At the r²SCAN + harmonic transition-state theory level, nitrogen vacancy near the interface of (1$\bar{1}$00)-oriented GaN with SiO$_{2}$ (1.7 Å into the GaN from interface 1, total charge +2, reaction: H in the N vacancy → the vacancy + H on a nearby anion) (remark: one path at one site in one model; may include a change elsewhere in the stack; only H's modes are counted; no tunnelling; not checked against measurements) shows a ratio of forward rate constants for H and D, k$_{f}$(H)/k$_{f}$(D), at 125 °C of 1.7, a ratio of forward rate constants for H and D, k$_{f}$(H)/k$_{f}$(D), at 400 °C of 1.5, a H/D KIE for the reverse step at 125 °C of 5.2 and a H/D KIE for the reverse step at 400 °C of 2.8.